Compound; Symmetry; Case; Method; Elastic strain energy [meV/atom]; Uniaxial tensile stress (negative in compression) [GPa]
B₃NP₂; Imm2, #44; -3% uniaxial strain parallel to [010]; PET-MAD-S 1.6 (machine-learned potential); 14.69; -16.46